PBEsol on HSE06 geometries predicts that an In dopant on a Hf site next to a Ta dopant on a Hf site (In_Hf–Ta_Hf) in m-hafnium oxide (charge -1, spin 1/2, about C1 symmetry) has a net spin on all the Hf atoms of 0.15 electrons, a net spin on all the In atoms of 0.01 electrons, a net spin on all the O atoms of 0.29 electrons and a net spin on all the Ta atoms of 0.56 electrons.

DD-PBE0 on HSE06 geometries predicts that a Sc dopant on a Hf site (Sc_Hf) in HZO (Pc, no. 7) (polar orthorhombic phase, Hf and Zr in alternate (001) planes, charge 0, spin 1/2, about C1 symmetry) (remark: a lower, rearranged state exists) has a net spin on all the Hf atoms of -0.01 electrons, a net spin on all the O atoms of 1.04 electrons, a net spin on all the Sc atoms of -0.01 electrons and a net spin on all the Zr atoms of -0.02 electrons.

r2SCAN on HSE06 geometries gives a P dopant on a Si site next to a Ti dopant on a Hf site (P_Si–Ti_Hf) in hafnium silicate (I4₁/amd, no. 141) (charge 0, spin 1/2, about C2v symmetry) a net spin on all the Hf atoms of 0.01 electrons, a net spin on all the O atoms of 0.06 electrons, a net spin on all the P atoms of 0.00 electrons, a net spin on all the Si atoms of 0.00 electrons and a net spin on all the Ti atoms of 0.92 electrons.